First-principles data

Co3Al2Si2 [Cmmm]
functional: r2SCAN
largest atomic moment: 0.30 μB
size of the spin polarisation at Fermi level: 0.0 %
lead of parallel spins over the best other order: 5 meV per magnetic atom

triclinic Ga$_5$Al(BO$_3$)$_6$ [P-1, no. 2]
functional: r2SCAN
formation energy: -2.4 eV/atom

trigonal TlSc$_2$O$_3$Cl$_3$ [P-3m1, no. 164]
functional: r2SCAN+rVV10
calculated band gap: 1.6 eV

monoclinic Al$_2$GeO$_5$ [C2/c, no. 15]
functional: r2SCAN
density: 4.76 g/cm³
cohesive energy: 5.89 eV/atom